Formula & Space group & Case & Method & ΔH_f [eV per atom] & measured \\
\hline
SSe5Zr2 & No. 2 & - & r²SCAN+rVV10 & -1.28 & - \\
CsI2K5O2 & No. 65 & - & r²SCAN & -1.40 & - \\
EuO3P & No. 149 & - & r²SCAN+rVV10 & -2.86 & - \\
FeSi2Tb & No. 63 & spin-paired calculation & PBE & -0.61 & - \\
SiH2Br2 & Cmc21 & - & r²SCAN+D4 & -0.45 & - \\
AgCoKTe2 & No. 66 & - & r²SCAN+rVV10 & -0.44 & - \\
eta-Fe5Si3 & - & - & PBE & -0.38 & formation enthalpy = -245 kJ/mol (298 K) \\
Cs2F6Hf & No. 164 & - & r²SCAN & -3.74 & - \\
Ta3Te2Cl5 & P-1 & - & r²SCAN+rVV10 & -1.15 & - \\
W2CuAl2 & I4/mmm & - & r²SCAN & -0.07 & - \\
N3WY & No. 19 & - & r²SCAN & -1.19 & - \\
AlBaInSe4 & No. 23 & - & r²SCAN+rVV10 & -1.36 & - \\
CrAsO4 & I41md & - & r²SCAN+U+rVV10 & -1.82 & CrAsO4 (phase not stated): formation enthalpy = -1062.1 kJ/mol (298.15 K) \\
AgRb2Se4V & No. 70 & - & PBE & -0.79 & - \\
ClCrS & No. 13 & - & r²SCAN+rVV10 & -1.23 & - \\
CuCo(SeO3)2 & P21/c & - & r²SCAN+U & -0.97 & - \\